Simulation summary

[PBEsol] Mn₈N, film, in (111) orientation,, roughly 8 Å in thickness, outermost Mn sites occupied by Fe (remark: doubtful): density of states within about 0.2 eV of the Fermi energy = 1.111 states/eV per atom, DOS spin polarization near EF = -3.72 %, highest spin magnetic moment among all atomic sites = 2.614 Bohr magnetons
[HSE06] Ti₂Au (I4/mmm, no. 139), neutral titanium vacancy, in the titanium-rich limit, using a cell of 27 atoms (remark: doubtful: it includes the strain energy of another functional's geometry): defect formation energy = 3.37 eV
[r2SCAN] ordered In₀.₅Al₀.₅Se (Cc, no. 9), neutral aluminum vacancy, 32-atom supercell, elemental reference states: defect formation energy = 2.37 eV
[HISS] (100)-oriented AgSn₅Sb₄ surface (I4/mmm, no. 139), film thickness 9.0 Å: work function Φ = 4.56 eV
[HSE06] CaCl2-type platinic oxide: calculated smallest valence-to-conduction band gap at the same k-point = 2.266 eV
[HSE06] SrZn₂Al₆ (P4/mmm, no. 123), europium substituting for strontium, 1 of 4 replaced: ΔE_sub = -0.22 eV
[r2SCAN] (101̄0)-oriented rhombohedral barium bismuth oxide surface (R3̄, no. 148), film thickness 5.3 Å: mean nearest-neighbour distance = 2.181 Å, slab thickness between the outermost nuclei = 4.281 Å, shortest nearest-neighbor distance = 2.003 Å
[r2SCAN] Mg6YAg4 (P-6m2), neutral Mg vacancy (4-fold site), 33-atom cell: density of states within about 0.4 eV of the Fermi energy = 0.411 states/eV per atom
[r²SCAN+rVV10] KMoPO5Cl (P4/nmm), (100) surface, 9.7 Å film: γ_surf = 0.62 J/m^2
[r2SCAN] (110)-oriented MgPtPdAl surface (F4̄3m, no. 216), film thickness 8.7 Å: density of states within about 0.2 eV of the Fermi energy = 0.342 states/eV per atom
[MACE-MPA-0 (machine-learned potential)] Zr₂CrWTa₄C₈ (P1̄, no. 2): cell volume per atom = 11.2 Å^3/atom
[r2SCAN] Co₂NiSi₃, film, in (112̄0) orientation,, approximately 8 Å thick, {110} in cubic notation: work function Φ = 4.90 eV
[HSE06] Zr₆CoIn₂ (P6̄2m, no. 189): ΔHf = -0.24 eV per atom
[HSE06] 2H-molybdenum(IV) telluride (P6₃/mmc, no. 194), germanium substituting for molybdenum, 1 of 8 replaced (remark: doubtful: the moment doesn't fit the electron count, so bands are partly filled on this k-mesh): calculated occupied-unoccupied gap = 0.000 eV, total magnetic moment per cell = 1 Bohr magnetons, highest spin magnetic moment among all atomic sites = 0.408 Bohr magnetons
[HSE06] Ga₃B₅N₄As₄ (Cm, no. 8) (remark: doubtful): density of states within about 0.4 eV of the Fermi energy = 0.092 states/eV per atom
[HSE06] V4Mo (R-3m): density of states within about 0.2 eV of the Fermi energy = 1.089 states/eV per atom
[r2SCAN] (112̄0)-oriented Mn₄NiAuN₂ surface (P6̄m2, no. 187), film thickness 5.6 Å: density of states within about 0.2 eV of the Fermi energy = 0.481 states/eV per atom, DOS spin polarization near EF = 4.39 %, highest spin magnetic moment among all atomic sites = 3.845 Bohr magnetons
[optB88-vdW] ordered LaPt₂Ge₀.₅Si₁.₅ (P4̄m2, no. 115), neutral interstitial nitrogen, 30-atom host supercell: density of states within about 0.4 eV of the Fermi energy = 0.407 states/eV per atom
[HISS] Sc3PdAg2 (P4/mmm), (101) surface, 9.5 Å film: work function Φ = 3.44 eV
[PBEsol] CrIr₂Zn (P4/mmm, no. 123), neutral chromium vacancy, 32-atom host supercell: density of states within about 0.4 eV of the Fermi energy = 0.778 states/eV per atom
[r²SCAN+D3(BJ)] Zr₂WTi₂C₅ (R3m, no. 160): density of states within about 0.4 eV of the Fermi energy = 0.234 states/eV per atom
[WC] (110)-oriented Sc₂SiSe surface (Cmcm, no. 63), film thickness 7.6 Å: calculated bandgap = 0.00 eV
[r2SCAN] (101)-oriented La₂PdO₂ surface (I4/mmm, no. 139), film thickness 11.3 Å: γ_surf = 0.62 J/m^2
[r2SCAN] TiWCo₄ (P6̄m2, no. 187), neutral cobalt vacancy (site 3 of 3), 36-atom host supercell: density of states within about 0.4 eV of the Fermi energy = 1.174 states/eV per atom, DOS spin polarization near EF = -19.35 %, total magnetic moment per cell = 32.26 Bohr magnetons, highest spin magnetic moment among all atomic sites = 1.612 Bohr magnetons